At the PBE level, In5NP4 (R3m, no. 160) shows a ρ_calc of 4.866 g/cm^3, a mean NN distance of 2.459 angstrom, an a of 4.094 angstrom, a lattice parameter c of 50.22 angstrom and an average In-site bond length (first coordination sphere) of 2.506 angstrom.
According to PBEsol, BiInAg4 (R3, no. 146) has a ρ_calc of 10.40 g/cm^3, a mean NN distance of 2.922 angstrom, an a of 5.545 angstrom, a lattice parameter c of 13.58 angstrom and an average Ag-site bond length (first coordination sphere) of 2.978 angstrom.
At the PBEsol level, PdPtV6 (Pm-3, no. 200) (+0.75% isotropic strain within the (001) plane) shows a ρ_calc of 9.303 g/cm^3, a mean NN distance of 2.443 angstrom, a shortest Pd–neighbor distance in the first coordination shell of 2.654 angstrom, a d_max from Pd to its first coordination shell of 2.676 angstrom and a lattice strain Δd/d0 of the (001) planes of -0.502 %.
At the PBE level, HfBrCl (P4/nmm) shows a ρ_calc of 7.348 g/cm^3, a mean NN distance of 2.756 angstrom, an a of 4.568 angstrom, a lattice parameter c of 6.363 angstrom and an average nearest-neighbor distance at the 8-coordinate Hf site of 2.787 angstrom.
At the rVV10 level, GeBi2In2Te7 (P-3m1) shows a ρ_calc of 6.692 g/cm^3, a mean NN distance of 3.056 angstrom, an a of 4.407 angstrom, a lattice parameter c of 23.80 angstrom and an average nearest-neighbor distance at the 6-coordinate In site of 3.101 angstrom.
According to PBE, ZnSb2 (Pa-3) has a ρ_calc of 6.712 g/cm^3, a mean NN distance of 2.793 angstrom, an a of 6.736 angstrom and an average nearest-neighbor distance at the 6-coordinate Zn site of 2.793 angstrom.
At the PBE level, GaSc2YN4 (R-3m, no. 166) (R-3m configuration, 40% heteroatomic pairs) shows a ρ_calc of 5.323 g/cm^3 and a mean NN distance of 2.264 angstrom.
According to PBEsol, GaCe3 (Pm-3m, no. 221) has a ρ_calc of 8.773 g/cm^3, a mean NN distance of 3.201 angstrom, an a of 4.527 angstrom and an average nearest-neighbor distance at the 12-coordinate Ga site of 3.201 angstrom.
At the PBEsol level, GaScLuN3 (I4mm, no. 107) shows a ρ_calc of 8.043 g/cm^3, a mean NN distance of 2.145 angstrom, an a of 3.205 angstrom, a lattice parameter c of 13.33 angstrom and an average nearest-neighbor distance at the 6-coordinate Lu site of 2.273 angstrom.
According to PBE, Ti2TaNbCo8 (P3m1) has a ρ_calc of 9.301 g/cm^3, a mean NN distance of 2.483 angstrom, an a of 4.746 angstrom, a lattice parameter c of 7.699 angstrom and an average nearest-neighbor distance at the 16-coordinate Nb site of 2.808 angstrom.
At the r²SCAN level, Sn8AuAg (C222, no. 21) shows a ρ_calc of 8.127 g/cm^3, a mean NN distance of 2.898 angstrom, an a of 6.479 angstrom, a cell length b of 12.15 angstrom, a lattice parameter c of 6.512 angstrom and an average nearest-neighbor distance at the 8-coordinate Ag site of 2.910 angstrom.
According to PBEsol, Sr2AsNbTe6 (P-3m1, no. 164) has a ρ_calc of 6.015 g/cm^3, a mean NN distance of 2.976 angstrom, an a of 7.419 angstrom, a lattice parameter c of 6.422 angstrom and an average nearest-neighbor distance at the 6-coordinate As site of 2.799 angstrom.
According to PBEsol, Zr2SiO3 (P-6m2) has a ρ_calc of 5.533 g/cm^3, a mean NN distance of 2.266 angstrom, an a of 3.052 angstrom, a lattice parameter c of 9.619 angstrom and an average nearest-neighbor distance at the 12-coordinate Si site of 2.896 angstrom.
According to PBEsol, VZrN2 (P4/mmm, no. 123) has a ρ_calc of 6.814 g/cm^3, a mean NN distance of 2.178 angstrom, an a of 3.085 angstrom, a lattice parameter c of 4.356 angstrom and an average nearest-neighbor distance at the 6-coordinate V site of 2.181 angstrom.
According to PBEsol, TiIrCoRuSi8 (Pmm2, no. 25) has a ρ_calc of 6.052 g/cm^3, a mean NN distance of 2.396 angstrom, an a of 3.873 angstrom, a cell length b of 6.726 angstrom, a lattice parameter c of 6.580 angstrom and an average nearest-neighbor distance at the 8-coordinate Ti site of 2.641 angstrom.
At the PBEsol level, CrVSi2 (P21, no. 4) shows a ρ_calc of 5.356 g/cm^3, a mean NN distance of 2.330 angstrom, an a of 4.614 angstrom, a cell length b of 4.626 angstrom, a lattice parameter c of 4.622 angstrom and a conventional unit cell angle β of 90.81 degrees.